{"compound": "Sn3Cu2Au", "space_group": "P63/mmc", "system": "neutral point defect V_Au, 36-atom cell", "method": "DFT (PBEsol)", "density of states within about 0.4 eV of the Fermi energy [states/eV per atom]": 0.350}
{"compound": "AlInScY", "space_group": "P4mm", "system": "neutral point defect Sc_Y, 32-atom cell", "method": "DFT (r2SCAN)", "density of states within about 0.4 eV of the Fermi energy [states/eV per atom]": 0.577}
{"compound": "In2Pd4CaSr", "space_group": "P-6m2", "system": "neutral point defect V_In, 32-atom cell", "method": "hybrid DFT (HSE06)", "density of states within about 0.4 eV of the Fermi energy [states/eV per atom]": 0.366}
{"compound": "Bi2Sn4Cu5Au", "space_group": "P3m1", "system": "neutral point defect V_Sn (site 3 of 4), 36-atom cell", "method": "hybrid DFT (HSE06)", "density of states within about 0.4 eV of the Fermi energy [states/eV per atom]": 0.320}
{"compound": "AlInAg6", "space_group": "P4/mmm", "system": "point defect Pb_Ag (next to 8 Ag, 2 Al and 2 In), 1 in 24", "method": "hybrid DFT (HSE06)", "density of states within about 0.4 eV of the Fermi energy [states/eV per atom]": 0.251}
{"compound": "Mo2V5Ti", "space_group": "I4/mmm", "method": "DFT (PBEsol)", "density of states within about 0.4 eV of the Fermi energy [states/eV per atom]": 1.412}
{"compound": "ZnPt8La3", "space_group": "Cm", "system": "neutral point defect V_La (next to 1 La, 12 Pt and 3 Zn), 36-atom cell", "method": "DFT (r2SCAN)", "density of states within about 0.4 eV of the Fermi energy [states/eV per atom]": 0.477}
{"compound": "A15 Nb3Sn", "space_group": "Pm-3n", "system": "Li substituting for Nb, 1 in 24", "method": "SOGGA", "density of states within about 0.4 eV of the Fermi energy [states/eV per atom]": 1.010}